| formula | case | method | remark | intrinsic-atomic-orbital (IAO) charge of Si (ground state) [e] |
|---|---|---|---|---|
| nitrided SiO2 on (001) silicon | Si atom (bonded to 1 O at 1.64 Å, 2 N at 1.76 to 1.82 Å and 1 Si at 2.44 Å; 1.3 Å into the amorphous SiO2 from the interface) in a stack | HSE06 | one small model of the interface | 1.27 |